DFT results

crystal & space group & method & result & lab value \\
\hline
CuFe$_2$Cr$_3$S$_8$ & R3m, #160 & r2SCAN & density ρ 4.01 g/cm³; energy relative to competing phases 17 meV atom⁻¹; atomisation energy per atom 4.20 eV per atom & - \\
YCuZnSi2 & I-4m2 & PBE & density ρ 5.50 g/cm³; atomisation energy per atom 4.06 eV per atom; electronic density of states at the Fermi level N(E$_F$) 0.34 per eV per atom & - \\
quadruple perovskite GdCu$_3$Fe$_4$O$_{12}$ & - & r2SCAN+U & density ρ 6.30 g/cm³; energy relative to competing phases 23 meV atom⁻¹ & - \\
NaMnPO$_4$·3H$_2$O & P3, #143 & r2SCAN+U+rVV10 & density ρ 2.83 g/cm³; energy relative to competing phases 32 meV atom⁻¹ & - \\
Mn$_6$Au$_2$Sn & Fmmm, #69 & r2SCAN & density ρ 9.68 g/cm³; energy relative to competing phases 88 meV atom⁻¹; atomisation energy per atom 3.44 eV per atom; electronic density of states at the Fermi level N(E$_F$) 0.57 per eV per atom & - \\
GdPt$_2$Cd$_5$ & Amm2, #38 & r2SCAN & density ρ 10.81 g/cm³; energy relative to competing phases 40 meV atom⁻¹; atomisation energy per atom 3.06 eV per atom; electronic density of states at the Fermi level N(E$_F$) 0.40 per eV per atom & - \\
gunningite (ZnSO$_4$·H$_2$O) & - & r2SCAN & density ρ 3.36 g/cm³; energy relative to competing phases -26 meV atom⁻¹; atomisation energy per atom 4.02 eV per atom & density = 3.28 g/cm³ (288 K) \\
Ba$_2$AlH$_7$ & C2/c, #15 & r2SCAN & density ρ 3.64 g/cm³; energy relative to competing phases -32 meV atom⁻¹; atomisation energy per atom 2.93 eV per atom & - \\